Computed values

W2Ta3 (Fmmm, no. 69), -1% uniaxial strain along [100] | PET-OMAD-S (machine-learned potential) | V/N 16.8 Å3/atom
Cu3IBr2 (P-3m1, no. 164) | PBE (remark: doubtful) | N(E) within ~0.2 eV of EF 0.108 states/eV per atom
HfZrC2 (R-3m, no. 166), +3% biaxial strain in the (0001) plane | PBEsol | N(E) within ~0.2 eV of EF 0.151 states/eV per atom
RbLi6BiO6 (R-3m), on the lattice of KLi6BiO6 | PBE0@PBE | calculated Eg (direct) 3.813 eV
TiTa2W2Cr (C2/m) | PBEsol | formation enthalpy -0.06 eV/atom
AuLi7O4 (R-3m, no. 166), at 4 GPa | PBE (remark: doubtful: the result may have an error that comes from the set-up or the analysis) | conduction-band effective mass 1.21 m_e
W3MoO12 (Cm, no. 8), +1.2% uniaxial strain along [100] | r2SCAN | maximum first-shell bond length around molybdenum 1.776 Å | strain averaged over the two transverse directions -0.429 %
MgZn5O6 (Cm, no. 8) | PBEsol | V/N 11.8 Å3/atom
Ta3Nb3Sn2 (Pmm2, no. 25) | LDA | calculated Eg 0.00 eV
NiPtAl3 (P3m1, no. 156) | PBE | calculated Eg 0.00 eV
KCu2NbSe4 (Ama2, no. 40), at 4 GPa | HSE06 | calculated Eg (direct) 2.130 eV
Bi2Te3-type In2Te3, on the lattice of Sb2Te3 | LDA | N(E) within ~0.2 eV of EF 0.362 states/eV per atom
AgInO2 (P4mm, no. 99) | PBE+D3(BJ) | D_calc 7.486 g/cm^3 | mean nearest-neighbour distance 2.202 Å | cell parameter a 4.077 Å | unit-cell parameter c 3.398 Å | avg. NN distance at the Ag site (4 neighbors) 2.454 Å
Ta4CN (P-3, no. 147) | PET-MAD-S 1.6 (machine-learned potential) | Debye temperature derived from elastic moduli 403.6 K
CdZn5S6 (P3m1, no. 156), +3% biaxial strain in the (0001) plane | MACE-MPA-0 (machine-learned potential) | V/N 22.1 Å3/atom
SnSi2Ge3 (Cm, no. 8), Imm2 order | HSE06@PBE | calculated Eg 0.78 eV
TaSnS2 (P63/mmc, no. 194), +1% biaxial strain in the (0001) plane | PET-MAD-S 1.6 (machine-learned potential) | E(ε) − E(0) 2.508 meV per atom | average in-plane stress (σxx + σyy)/2 (tensile > 0) 1.858 GPa
WSSe, sheet, +1% uniaxial strain along a shortest lattice vector | WC (remark: doubtful) | hole effective mass mh* harmonically averaged over directions 0.408 m_e
KSnP (P63mc, no. 186) | r2SCAN | D_calc 3.532 g/cm^3 | mean nearest-neighbour distance 2.831 Å | cell parameter a 4.005 Å | unit-cell parameter c 12.78 Å | avg. NN distance at the P site (3 neighbors) 2.635 Å
TiV2NbO8 (Pm), -3% uniaxial strain along [001] | PBEsol | calculated Eg 0.00 eV
Mg3ZnSn2O8 (R-3m, no. 166), -0.8% uniaxial strain along [0001] | PBEsol (remark: doubtful) | hole effective mass mh* harmonically averaged over directions 1.874 m_e
cubic LaAlO3, +2% biaxial strain in the (001) plane, other dimensions held | HSE06 | calculated Eg 4.56 eV [measured: unstrained LaAlO3 (perovskite, R-3c): band gap = 5.6 eV]
Ge9Si (R3m, no. 160) | LDA | formation enthalpy 0.01 eV/atom
PtSTe (P3m1, no. 156) | LDA | N(E) within ~0.2 eV of EF 0.266 states/eV per atom